Computed values

r2SCAN+rVV10 predicts that Tl2PuBrCl4 (No. 166) has a Bader partial charge averaged over Tl sites of 0.72 e, a Bader partial charge averaged over Pu sites of 2.06 e, a Bader partial charge averaged over Br sites of -0.67 e and a Bader partial charge averaged over Cl sites of -0.71 e.